[DFT (r2SCAN)] Al₄N₂AsSb (P4̄m2): density = 4.174 g/cm³, mean distance to the nearest neighbour = 2.095 Å, lattice constant a = 3.515 Å, lattice constant c = 10.71 Å, mean distance from the Al site to its 2 nearest neighbours = 1.960 Å
[HSE12s] Mo2CrNbN4 (P-3m1): volume = 9.6 Å³ per atom